* CdTe (I-4m2, No. 119), on the lattice of MnTe: CHGNet 0.3.0 (machine-learned potential) (remark: doubtful) C11 73.75 GPa, C12 78.50 GPa, C44 -4.19 GPa
* Ag3Cu3Sn2 (Pmm2, No. 25): PBEsol volume 16.1 Å³/atom
* ordered WSe0.5Te1.5, two-dimensional crystal, +3% uniaxial strain in its plane, at right angles to a shortest lattice vector: rev-vdW-DF2 (remark: doubtful) electron affinity 3.69 eV
* CoFe4Pt3 (I4/mmm, No. 139), +1.2% biaxial strain in the (001) plane: LDA theoretical bandgap 0.00 eV
* GePd6Si2 (P-6, No. 174), +2% uniaxial strain along [0001], other dimensions held: PBE+SOC (remark: doubtful: the k-mesh, or the interpolation on it, may be too coarse) DOS near EF (about ±0.2 eV) 0.223 states/eV per atom
* bct Sn (I4/mmm), -3.6% uniaxial strain along [100], other dimensions held: r2SCAN DOS near EF (about ±0.2 eV) 0.508 states/eV per atom, average band velocity magnitude at EF 16.04 10⁵ m/s, uniaxial tensile stress (negative in compression) -2.790 GPa
* SiGe3N4O2 (P1), -1.6% uniaxial strain along [010]: PBE (remark: doubtful) hole conductivity effective mass (directional harmonic mean) 2.474 m_0
* B3NP2 (P3m1), +1.5% uniaxial strain along [11-20]: PBEsol theoretical minimum vertical band gap 0.357 eV
* HfPtS2Te2 (Cm, No. 8): PBE volume 25.7 Å³/atom
* BaSnHf2O6 (P4/mmm): MACE-MPA-0 (machine-learned potential) volume 14.6 Å³/atom
* ordered MoS0.5Se1.5, two-dimensional crystal, +1.6% biaxial strain in its plane: LDA (VWN) hole conductivity effective mass (directional harmonic mean) 2.926 m_0
* ordered Ga0.5Al0.5P0.75As0.25 (Amm2, No. 38): GLLB-SC theoretical minimum vertical band gap 2.362 eV